Computed values

* AlNi2Si3 (Pn-3m): DFT (PBE) volume 13.6 Å^3/atom
* LaBe2H7 (R-3): r2SCAN meta-GGA enthalpy of formation -0.30 eV atom⁻¹